SnAl4Sb (space group P4/mmm) | MACE-MPA-0 (machine-learned potential) | E_f: 0.24 eV atom⁻¹